At the r2SCAN level, a tellurium-for-chlorine substitution (Te_Cl) in CsO₃Cl (space group R3m, No. 160) (1 out of 7) shows a lattice parameter along the a axis of 6.453 Å, a length of lattice vector c of 8.217 Å, an average distance from the dopant site to its 3 nearest neighbors of 1.839 Å and a ΔV_atom/V_atom of 1.699 %.
At the HSE06 level, a neutral bismuth vacancy (V_Bi) in Rh₆B₂Sn₃Bi₂ (space group P6̄2m, No. 189) (pure-element reservoirs, 26-atom supercell) (remark: doubtful: it includes the strain energy of another functional's geometry) shows a formation energy E_f of 2.05 eV.
According to HISS, CuCoMo₂Nb₂Ti₂ (space group P4̄m2, No. 115) has a calculated E_g of 0.00 eV.
According to PBEsol+D3(BJ), an ultrathin sheet of InSe₃ (space group P1, No. 1) (1 layer thick) (remark: doubtful) has an ionization potential of 5.06 eV.
According to MACE-MPA-0 (machine-learned potential), the (001) FePTe surface (space group P2₁/c, No. 14) (t_film = 11.0 Å) has a surface energy of 0.80 J/m².
According to v2-sregTM, ordered In₀.₆Ga₀.₄P (space group I4̄m2, No. 119) has an average electron effective mass of 0.10 mₑ.
At the HSE06 level, a nitrogen-for-oxygen substitution (N_O) in AuYBa₂O₆ (space group Fm3̄m, No. 225) (1 out of 24) shows a total magnetic moment per cell of 1 μB and a maximum spin magnetic moment on a single atom of 0.740 μB.
At the r²SCAN+rVV10 level, a nitrogen-for-oxygen substitution (N_O) in PbCdO₃ (space group R3̄, No. 148) (1 out of 18) shows a total magnetic moment per cell of 1.04 μB and a maximum spin magnetic moment on a single atom of 0.805 μB.
At the HSE12 level, Sc2InN (space group Cmcm) shows an electronic density of states near the Fermi level (within about 0.2 eV) of 0.464 states/eV per atom.
At the BEEF-vdW level, SnCd₄S₃Te₂ (space group R3m, No. 160) (remark: doubtful: it includes the strain energy of another functional's geometry) shows an E_f of -0.39 eV per atom.
At the r2SCAN level, the (111) cubic Mg₂Ge surface (t_film = 11.0 Å) shows an ionization potential of 3.35 eV.
According to r²SCAN+rVV10, an iron-for-vanadium substitution (Fe_V) in MoVO₅ (space group P4/n, No. 85) (1 out of 4) (remark: doubtful) has a length of lattice vector c of 4.133 Å and a ΔV_atom/V_atom of 0.645 %.